Compound & Space group & Case & Method & Remark & Result \\
\hline
permingeatite (Cu$_3$SbSe$_4$) & - & Sn$_{\mathrm{Cu}}$ (site 2 of 2), 1-in-12 replacement & DFT-PBEsol & - & average DOS within approximately ±0.4 eV of the Fermi level 0.409 states/eV per atom \\
trigonal TaTiN & P3m1 & - & DFT-PBEsol & - & average DOS within approximately ±0.4 eV of the Fermi level 0.337 states/eV per atom; Voigt–Reuss–Hill shear modulus 131.7 GPa; E$_{Hill}$ 335.4 GPa; c$_{11}$ 453.3 GPa; c$_{12}$ 154.5 GPa; c$_{13}$ 136.2 GPa \\
cubic AgPt$_7$ & Fm$\bar{3}$m & neutral V$_{\mathrm{Ag}}$, periodic cell with 32 atoms & DFT-HSE06 & - & average DOS within approximately ±0.4 eV of the Fermi level 0.919 states/eV per atom \\
rhombohedral PdCo$_3$La$_8$ & R$\bar{3}$m & - & DFT-PBEsol & - & average DOS within approximately ±0.4 eV of the Fermi level 1.026 states/eV per atom; mixing energy relative to La$_2$Pd and La$_2$Co in the R$\bar{3}$m structure -7.045 meV/atom \\
tetragonal Zn$_6$CuMn & P4/mmm & Fe$_{\mathrm{Mn}}$, 1-in-4 replacement & DFT-PBEsol & doubtful: it relaxed to a cell whose proportions differ from the given one's by over 8% & average DOS within approximately ±0.4 eV of the Fermi level 0.425 states/eV per atom; spin polarization near E$_F$ -35.90 %; cell spin magnetic moment 10.57 μ_B; maximum atom-resolved spin moment 2.945 μ_B \\
tetragonal Fe$_2$MoV$_5$ & I4/mmm & W$_{\mathrm{Mo}}$, 1-in-4 replacement & r2SCAN+rVV10 & - & average DOS within approximately ±0.4 eV of the Fermi level 0.650 states/eV per atom \\
orthorhombic Ni$_9$Pt$_3$Fe$_4$ & Cmmm & - & DFT-r2SCAN & - & average DOS within approximately ±0.4 eV of the Fermi level 0.618 states/eV per atom; spin polarization near E$_F$ -58.99 %; maximum atom-resolved spin moment 3.348 μ_B \\
rhombohedral SnSTe & R3m & neutral Sn$_{\mathrm{Te}}$ (3-fold site), periodic cell with 24 atoms & DFT-r2SCAN & - & average DOS within approximately ±0.4 eV of the Fermi level 0.330 states/eV per atom \\
tetragonal Sn$_2$Sc$_5$Sb & I4/mcm & neutral V$_{\mathrm{Sc}}$ (14-fold site), periodic cell with 32 atoms & DFT-HSE06 & doubtful: the average over energy may be far from the value at the Fermi level itself, and can even change the other way & average DOS within approximately ±0.4 eV of the Fermi level 0.726 states/eV per atom \\
tetragonal SnCuPd$_2$ & P4/mmm & Bi$_{\mathrm{Sn}}$, 1-in-8 replacement & DFT-PBEsol & - & average DOS within approximately ±0.4 eV of the Fermi level 0.425 states/eV per atom \\
orthorhombic Zn$_5$MgCa$_8$ & Amm2 & - & GAM & - & average DOS within approximately ±0.4 eV of the Fermi level 0.697 states/eV per atom \\
cubic PdNb$_3$ & Pm$\bar{3}$n & - & DFT-HSE06 & - & average DOS within approximately ±0.4 eV of the Fermi level 0.837 states/eV per atom \\
Ge2Si3C3 & Pm & - & DFT (LDA) & - & average DOS within approximately ±0.4 eV of the Fermi level 0.173 states/eV per atom \\
Rh2CuGe & Fm-3m & Fe substituting for Rh, 1 in 16 & HISS & doubtful & average DOS within approximately ±0.4 eV of the Fermi level 0.205 states/eV per atom \\
monoclinic Mo$_2$W$_3$TaN$_6$ & Cm & - & HSE12s & - & average DOS within approximately ±0.4 eV of the Fermi level 0.408 states/eV per atom \\
hexagonal SnPdSc & P$\bar{6}$2c & Ni$_{\mathrm{Pd}}$ (10-fold site), 1-in-12 replacement & DFT-PBEsol & - & average DOS within approximately ±0.4 eV of the Fermi level 0.405 states/eV per atom \\